Computed values

* gaseous GeMe3(NiPr2), name: (diisopropylamino)trimethylgermane: ωB97X-D3(BJ) Ge-C distance (center to ligand) 1.954 Å, Ge-N distance 1.846 Å, smallest C-Ge-C angle 108 degrees, largest C-Ge-C angle 109 degrees, smallest C-Ge-N angle 107 degrees, largest C-Ge-N angle 113 degrees
* intermediate of the gas-phase ligand exchange Ru(CH3)Cp(CO)2 + GeH4 → RuHCp(CO)2 + GeH3CH3, S = 0, its only reacting bonds being the original Ru–C and the newly formed Ru–H: ωB97X-D3(BJ) Ge-C distance (bond that the reaction forms) 2.56 Å, Ge-C Mayer bond order (bond that the reaction forms) 0.25